MgMn2O4 [Fddd]
functional: PBE+U
magnetization M: 0.00 μB per atom
experimental value: MgMn2O4 (phase not stated): saturation moment per atom = 0.029 μB (4.2 K, approximate)

CsCaMnO3 [Cmce]
functional: r2SCAN
maximum spin magnetic moment on a single atom: 3.640 μ_B

CsAg₃O₂ [No. 164]
functional: GW (G0W0@PBE)
computed direct gap Eg,dir: 2.838 eV

Co₃Pd₂ [No. 139], spins ferromagnetic
functional: LDA
remark: doubtful: it includes the strain energy of another functional's geometry
formation energy: 0.08 eV/atom

Ba₂Cu₂PSb [No. 187], +1% biaxial strain in the (0001) plane
functional: PET-OMat-S (machine-learned potential)
V/N: 27.0 Å3/atom

CaVAsO₆ [No. 8]
functional: r2SCAN
V/N: 14.3 Å3/atom

GeSb₂SeTe₃ [No. 160], -1% biaxial strain in the (0001) plane
functional: rVV10
cell length a: 4.246 angstrom
c: 41.72 angstrom
ρ_calc: 5.948 g/cc
mean distance to the closest neighbouring atom: 2.962 angstrom
min. Sb–1NN distance: 2.871 angstrom
largest Sb–ligand distance in the first coordination shell: 3.223 angstrom

alpha-PbO2-type SnO2 [Pbcn]
functional: PBE
remark: doubtful
direction-averaged hole mass mh (harmonic mean): 2.371 m₀

InAlPAs [R3m], +3% biaxial strain in the (0001) plane
functional: r2SCAN
total energy per atom referenced to zero strain: 19.53 meV atom⁻¹
mean in-plane stress (negative in compression): 4.109 GPa

CdZnSn₂O₆ [No. 146], on the lattice of CdZnGe2O6
functional: HSE06@PBE
computed direct gap Eg,dir: 3.812 eV

SnGeSi4N8 [Pm]
functional: GFN1-xTB (tight binding)
remark: doubtful
CBM effective mass: 1.64 m₀

Nb₄Co₇Ge₆ [No. 229], on the lattice of Zr4Co7Ge6
functional: PBE
magnetization M: 0.28 μB per atom

LaCeRu2Sn2 [P-6m2]
functional: PET-OMat-S (machine-learned potential)
V/N: 23.1 Å3/atom

B20 CoGe
functional: r2SCAN
remark: doubtful: it includes the strain energy of another functional's geometry
E − E(C2/m): 26.38 meV atom⁻¹

Cd₈S₅Se₃ [No. 6], +0.5% uniaxial strain along [001]
functional: LDA
computed direct gap Eg,dir: 0.671 eV

In₃Ga₄AlN₈ [No. 6]
functional: HSE06+D3(BJ)-ATM
computed energy gap: 1.70 eV